Computed values

ScInAlN3 (space group P2/m), v_N⁰ (next to 1 Al, 3 In and 2 Sc), supercell of 48 atoms by rMS-RPBEl → calculated max. energy gap near E_F 1.526 eV, calculated HOMO-LUMO energy gap ΔE_HL 0.000 eV
CaAg2GeF8 (space group Cmmm), neutral F vacancy (3-fold site), 24-atom cell by N12 → calculated max. energy gap near E_F 1.184 eV, calculated HOMO-LUMO energy gap ΔE_HL 0.000 eV
CuAu-ordered copper indium sulfide (space group P-4m2) by BLYP → calculated max. energy gap near E_F 0.254 eV, calculated HOMO-LUMO energy gap ΔE_HL 0.254 eV; vs experimental value: CuInS2 (chalcopyrite, I-42d): band gap = 1.53 eV (300 K)
Sc2In2AlN5 (space group R-3m) by PBEsol → calculated max. energy gap near E_F 1.352 eV, calculated HOMO-LUMO energy gap ΔE_HL 1.352 eV